## cesium aluminum bromide [Pnma], CB electrons
r²SCAN with spin–orbit coupling results
peak thermoelectric power factor per relaxation time at 300 K: 2.5 ×10¹⁰ W/(m K² s)
peak thermoelectric power factor per relaxation time at 600 K: 6.8 ×10¹⁰ W/(m K² s)
peak thermoelectric power factor per relaxation time at 900 K: 12 ×10¹⁰ W/(m K² s)

## Ag3SbSe2S2 [C2], holes
r²SCAN with spin–orbit coupling results
remark: The undoped crystal's own electrons and holes change the coefficient by 10 μV/K or more up to 10¹⁸ per cm³ at 600 K and up to 10¹⁹ at 900 K, and the second set's often at heavier doping and lower temperature too. Those values, of which some even have their sign reversed, hang on the gap, and on giving electrons and holes the same relaxation time. r2SCAN usually makes a gap too narrow. HSE06 gives these bands a gap of 1.07 eV
peak thermoelectric power factor per relaxation time at 300 K: 14 ×10¹⁰ W/(m K² s)
peak thermoelectric power factor per relaxation time at 600 K: 32 ×10¹⁰ W/(m K² s)
peak thermoelectric power factor per relaxation time at 900 K: 44 ×10¹⁰ W/(m K² s)